When Ba4Br6Fe4Hf2O16PbSr4 (Pmna) is calculated with HSE (remark: or more, without spin-orbit coupling), the hole mass in HSE06, in the heaviest direction is 50 mₑ.
We ran HSE on Cd3InGa2As3S3 (Pmm2) (carriers: holes) (remark: or more) and found that its hole mass in HSE06, in the heaviest direction is 50 mₑ.